DFT results

Task: estimate the r²SCAN+rVV10 result for a short-circuited Mo(110)/wurtzite Al$_{0.67}$Sc$_{0.33}$N(0001)/Mo(110) capacitor (8 cation planes thick, ordered alloy with zigzag chains of the rarer cation, at +2% biaxial strain, bcc Mo strained to fit the film, abrupt single-domain model) (remark: the same calculation in HSE06 missed its lab check; the electrode is strained by up to 5.7%).
Answer: electron barrier (interface that the polarization points away from) 0.77 eV, electron barrier (interface that the polarization points toward) 1.02 eV, hole barrier (interface that the polarization points away from) 2.07 eV and hole barrier (interface that the polarization points toward) 1.82 eV

Task: estimate the HSE06 band edges on the r²SCAN+rVV10 line-up result for a shorted capacitor of polar (Pca21) Hf0.5Zr0.5O2 (001) between Si-ended CoSi2(001) electrodes (8 cation planes thick, ordered alloy, fluorite-type CoSi2 strained to fit the film, abrupt single-domain model, polarization counted from cubic fluorite, with 1/2 H added for each outermost cation at its top interface, polarized away from the top interface) (remark: this method missed its lab check; the electrode is strained by up to 5.1%).
Answer: electron barrier (interface that the polarization points away from) 1.81 eV, electron barrier (interface that the polarization points toward) 1.95 eV, hole barrier (interface that the polarization points away from) 3.93 eV and hole barrier (interface that the polarization points toward) 3.79 eV

Q: What does LDA on r²SCAN+rVV10 geometries give for a ferroelectric o-phase (Pca21) Hf$_{0.5}$Zr$_{0.5}$O$_2$ (111) layer between two grounded Ru (0001) contacts (6 cation planes thick, ordered alloy, hcp Ru strained to fit the film, abrupt single-domain model, polarization counted from cubic fluorite, with Mo in place of all the outermost cations and 1 O added for each outermost cation at its top interface, polarized toward the top interface) (remark: the same calculation in HSE06 missed its lab check; rough, as the potential in the film isn't linear; the film became distorted at an interface)?
A: The electron barrier (interface that the polarization points away from) is 1.67 eV, the electron barrier (interface that the polarization points toward) is 1.95 eV, the hole barrier (interface that the polarization points away from) is 2.39 eV and the hole barrier (interface that the polarization points toward) is 2.11 eV.

Q: What does spin-polarized r²SCAN+rVV10 on geometries relaxed without spin give for (001)-oriented polar orthorhombic Hf$_{0.5}$Zr$_{0.5}$O$_2$ (space group Pca2_1) between short-circuited titanium-terminated TiN(111) electrodes (8 cation planes thick, ordered alloy, rock-salt TiN strained to fit the film, abrupt single-domain model, polarization counted from cubic fluorite, with 1 O removed for each outermost cation at its top interface, polarized away from the top interface) (remark: the same calculation in HSE06 missed its lab check; the film became distorted at an interface)?
A: The electron barrier (interface that the polarization points toward) is 0.41 eV.

Q: What does r²SCAN+rVV10 give for a slab of Pca2_1 Hf$_{0.5}$Zr$_{0.5}$O$_2$(111) in contact on both sides with the (111) surface of short-circuited platinum electrodes (6 cation planes thick, ordered alloy, fcc Pt strained to fit the film, abrupt single-domain model, polarization counted from cubic fluorite, with 1/2 O added and 1/2 H added for each outermost cation at its top interface, polarized away from the top interface) (remark: the same calculation in HSE06 missed its lab check; an electrode reconstructed)?
A: The electron barrier (interface that the polarization points away from) is 2.93 eV, the electron barrier (interface that the polarization points toward) is 2.37 eV, the hole barrier (interface that the polarization points away from) is 1.66 eV and the hole barrier (interface that the polarization points toward) is 2.22 eV.

Task: estimate the LDA on r²SCAN+rVV10 geometries result for a hexagonal wurtzite Al$_{0.86}$Sc$_{0.14}$N(0001) slab between the V-terminated (111) surfaces of two VN electrodes shorted together (idealized single-domain stack with sharp interfaces, film of 8 cation planes with minority cations ordered in zigzag chains, its in-plane lattice imposed on VN (NaCl prototype)) (remark: the same calculation in HSE06 missed its lab check).
Answer: electron barrier (interface that the polarization points away from) 0.90 eV, electron barrier (interface that the polarization points toward) 1.72 eV, hole barrier (interface that the polarization points away from) 2.47 eV and hole barrier (interface that the polarization points toward) 1.65 eV

Task: estimate the r²SCAN+rVV10 result for a ferroelectric o-phase (Pca21) HfO$_2$ (001) layer between two grounded W (110) contacts (8 cation planes thick, bcc W strained to fit the film, abrupt single-domain model, polarization counted from cubic fluorite, with 1/2 O added for each outermost cation at its top interface, polarized away from the top interface) (remark: the same calculation in HSE06 missed its lab check).
Answer: electron barrier (interface that the polarization points away from) 2.02 eV, electron barrier (interface that the polarization points toward) 2.34 eV, hole barrier (interface that the polarization points away from) 2.95 eV and hole barrier (interface that the polarization points toward) 2.64 eV

Q: What does HSE06 band edges on the r²SCAN+rVV10 line-up give for a short-circuited Pt(111)/wurtzite Al$_{0.67}$Sc$_{0.33}$N(0001)/Pt(111) capacitor (8 cation planes, zigzag-chain ordering, coherently strained fcc Pt, abrupt single-domain, Ta-substituted first electrode plane at the top interface, P toward the top interface) (remark: this method missed its lab check; an electrode reconstructed)?
A: The electron barrier (interface that the polarization points away from) is 2.21 eV, the electron barrier (interface that the polarization points toward) is 2.16 eV, the hole barrier (interface that the polarization points away from) is 1.99 eV and the hole barrier (interface that the polarization points toward) is 2.05 eV.